Computed values

LiMoO2 [No. 166], at 300 K; r²SCAN+U; median free path of the heat carriers 7.2 nm; thermal-conductivity-weighted median phonon group velocity 3.4 km s⁻¹; thermal-conductivity-weighted median phonon lifetime 2.0 ps
lanthanum pentaphosphide [No. 11], at 300 K; DFT (r2SCAN); median free path of the heat carriers 23 nm; thermal-conductivity-weighted median phonon group velocity 2.5 km s⁻¹; thermal-conductivity-weighted median phonon lifetime 8.5 ps
LaCuMnSe3 [No. 11], at 300 K; DFT (r2SCAN); median free path of the heat carriers 17 nm; thermal-conductivity-weighted median phonon group velocity 2.0 km s⁻¹; thermal-conductivity-weighted median phonon lifetime 8.0 ps
Y2Pd2O7 [No. 227], at 300 K; DFT (r2SCAN); median free path of the heat carriers 140 nm; thermal-conductivity-weighted median phonon group velocity 3.8 km s⁻¹; thermal-conductivity-weighted median phonon lifetime 41 ps
cementite-type tricobalt carbide, at 300 K; DFT (r2SCAN); median free path of the heat carriers 10 nm; thermal-conductivity-weighted median phonon group velocity 3.1 km s⁻¹; thermal-conductivity-weighted median phonon lifetime 3.0 ps
YAuSnS3 [Pnma], at 600 K; DFT (r2SCAN); median free path of the heat carriers 12 nm; thermal-conductivity-weighted median phonon group velocity 1.7 km s⁻¹; thermal-conductivity-weighted median phonon lifetime 7.0 ps
A15 trimolybdenum silicide [No. 223], at 300 K; DFT (r2SCAN); median free path of the heat carriers 100 nm; thermal-conductivity-weighted median phonon group velocity 3.6 km s⁻¹; thermal-conductivity-weighted median phonon lifetime 28 ps
Ga2SeS2 [I41md], at 300 K; r²SCAN+rVV10; median free path of the heat carriers 140 nm; thermal-conductivity-weighted median phonon group velocity 2.2 km s⁻¹; thermal-conductivity-weighted median phonon lifetime 55 ps
CaPt3O6 [No. 65], at 600 K; DFT (r2SCAN); median free path of the heat carriers 68 nm; thermal-conductivity-weighted median phonon group velocity 2.9 km s⁻¹; thermal-conductivity-weighted median phonon lifetime 18 ps
Ba2TaMoN5 [No. 36], at 300 K; DFT (r2SCAN); median free path of the heat carriers 14 nm; thermal-conductivity-weighted median phonon group velocity 2.1 km s⁻¹; thermal-conductivity-weighted median phonon lifetime 7.0 ps
hafnium(IV) oxide [No. 29], at 300 K; DFT (r2SCAN); median free path of the heat carriers 45 nm; thermal-conductivity-weighted median phonon group velocity 3.0 km s⁻¹; thermal-conductivity-weighted median phonon lifetime 13 ps
hexagonal Li3P [P63/mmc], at 300 K; DFT (r2SCAN); median free path of the heat carriers 8.8 nm; thermal-conductivity-weighted median phonon group velocity 4.2 km s⁻¹; thermal-conductivity-weighted median phonon lifetime 1.8 ps